Simulation summary

Calculations on an O atom (bonded to 2 In and 2 Zn; 3.79 Å from the defect) at interstitial H (charge -1; as a hydroxyl; nearest metals Zn at 2.4 Å, Ga at 2.4 Å, Ga at 2.8 Å, Ga at 3.4 Å and Ga at 3.6 Å) in amorphous InGaZnO$_{4}$ cooled from the melt at 270 K/ps with LAK on r2SCAN geometries (remark: such values missed their lab check; a learned potential made the glass; metals trap two of the electrons, and in HSE06 such forms are almost never as stable as charge +1; includes a lasting rearrangement of the glass) yield a quadrupole coupling C_Q of ¹⁷O of -2.34 MHz.